orthorhombic LiMnAsO in Pmma
functional: DFT-PBEsol
ΔE_f: -1.1 eV per atom

tetragonal La2Pd4P3 in I-4m2
functional: MACE-MPA-0 (machine-learned potential)
ΔE_f: -1.1 eV per atom

orthorhombic PbLa2O4 in Cmcm
functional: SevenNet-l3i5 (machine-learned potential)
ΔE_f: -2.6 eV per atom

monoclinic HfSnS4 in C2/m
functional: rev-vdW-DF2
ΔE_f: -1.1 eV per atom